crystal  system  theory  remark  energy of the Zr–vacancy complex on Rh sites above the most stable Zr configuration there [eV]
Zr diffusion along the Rh(111)/Ti-terminated TiN(111) coincidence interface  matched at 16:13 surface cells, rotated by 13.9°, TiN strained by -0.4% and -0.4%  PBEsol  the same calculation in r2SCAN missed its lab check; an idealized interface; metastable, as the host can rebuild around the defect  1.31